Within DD-PBE0, NaK3Cs2H4F2 [C2, No. 5] (+1.5% (001) biaxial strain, out-of-plane dimension fixed) is found to have a calculated E_gap of 6.04 eV.